| Crystal | Space group | Method | Remark | Highest optical phonon frequency at Γ [cm^-1] |
|---|---|---|---|---|
| RbNbS3 | Amm2 | PET-OMAD-S (machine-learned potential) | without LO-TO splitting | 406 |
| Al₃Hf₂Os | P6₃/mmc, No. 194 | PBEsol | without LO-TO splitting | 512 |
| CoIr₂Mo | Cmcm, No. 63 | MACE-MPA-0 (machine-learned potential) | without LO-TO splitting | 221 |
| Rb2PbCl4 | C2/m | PET-OMat-S (machine-learned potential) | doubtful: it relaxed to a cell whose proportions differ from the given one's by over 8%; without LO-TO splitting | 202 |